Simulation summary

| formula | space group | case | functional | remark | result |
|---|---|---|---|---|---|
| Ra₂ScO₃F | I4mm | at T = 600 K | r2SCAN | - | median free path (heat carriers) 18 nm; median speed (heat carriers) 2.1 km/s; median lifetime (heat carriers) 7.3 ps |
| orthorhombic PdS₂ | - | at T = 600 K | r2SCAN+rVV10 | - | frequency below which heat is carried (50%) 57 cm-1; frequency below which heat is carried (90%) 126 cm-1 |
| MnCr₂Se₃S | Cm | at T = 300 K | r2SCAN | - | frequency below which heat is carried in 100 nm grains (50%) 75 cm-1; frequency below which heat is carried in 100 nm grains (90%) 143 cm-1 |
| K₂ZrO₃ | Pnma | - | r2SCAN | - | electron Frohlich coupling 2.75; electron polaron binding 147 meV; electron polaron mass 0.95 m_e; mean longitudinal polar phonon 52 meV |
| Sr2MnTaO6 | P21/c | - | r2SCAN+U | - | rms displacement at 298 K (Ta, a) 0.054 Å; rms displacement at 298 K (Ta, b) 0.053 Å; rms displacement at 298 K (Ta, c) 0.055 Å; rms displacement at 298 K (O, a) 0.087 Å; rms displacement at 298 K (O, b) 0.090 Å; rms displacement at 298 K (O, c) 0.093 Å |
| Ni6O7 | P-1 | at 300 K | r2SCAN+U | - | lattice thermal conductivity (a) 10 W/(m K); lattice thermal conductivity (b) 10 W/(m K); lattice thermal conductivity (c) 8.3 W/(m K) |
| Co3V2O8 | Cmc21 | at 600 K | r2SCAN+U | - | cubic forces at classical thermal displacements percent of harmonic 23; four phonon percent of heat carrying phonons scattering 8; tunnelling percent of conductivity 20 |
| Ba₇Ti(BO₃)₆ | R3̄ | at T = 600 K | r2SCAN | - | cubic forces at classical thermal displacements percent of harmonic 20; four phonon percent of heat carrying phonons scattering 20; tunnelling percent of conductivity 57 |
| SrCaZnSbAs | Cmc21 | - | r2SCAN+rVV10 and r2SCAN | - | largest shear thickness coupling k2 3.6 %; largest clamped film e31f 0.55 C/m²; largest harvesting figure 1.9 GPa |
| Pu₂O₂S | P3̄m1 | - | r2SCAN | - | calculated least direct gap 0.33 eV; calculated band gap with spin-orbit coupling 0.15 eV |
| Y₂NiPtO₆ | P2₁/c | - | r2SCAN+U | without LO-TO splitting | highest zone-center phonon frequency 635 cm-1 |
| SrMg3(P2O7)2 | P21/c | at 300 K | r2SCAN | - | lattice thermal conductivity within one 100 nm grain (a) 2.7 W/(m K); lattice thermal conductivity within one 100 nm grain (b) 2.3 W/(m K); lattice thermal conductivity within one 100 nm grain (c) 2.8 W/(m K) |